Calculated properties

crystal & symmetry & method & result \\
\hline
Au$_3$CuSr$_2$Ge$_4$ & P$\bar{4}$m2, #115 & r2SCAN & interband ε2 (3 eV) 11; interband ε2 (5 eV) 6.8 \\
Ag$_2$BaSe$_2$ & I4/mmm, #139 & r2SCAN+rVV10 & electron mass (in the ab plane) 0.21 m_e; electron mass (along c) 0.14 m_e \\